First-principles data

HSE06@PBE predicts that Al1 As1 La1 P1 [Pmm2, #25] has a calculated electronic band gap of 0.84 eV. DFT-LDA predicts that Ge2 Hf1 Zr1 [P4/mmm, #123] has a calculated electronic band gap of 0.00 eV. DFT-LDA predicts that In4SbP3 [P-43m] (+4.5% biaxial strain in the (001) plane) has a calculated electronic band gap of 0.00 eV. GGA-PBEsol predicts that Cu2O [Pn-3m] has a calculated electronic band gap of 0.59 eV. Experiment gives it a band gap of 2.17 eV (cuprite). HSE predicts that Ga1 In1 Lu2 O6 [P-3m1, #164] has a calculated electronic band gap of 2.92 eV. GGA-PBEsol gives Ga1 N6 Sc5 [C2/m, #12] a calculated electronic band gap of 0.26 eV. HSE06@PBE gives Mg1 O3 Zr1 [Cm, #8] a calculated electronic band gap of 4.94 eV. HSE gives Al4 N1 P1 S3 [P-6m2, #187] a calculated electronic band gap of 0.00 eV.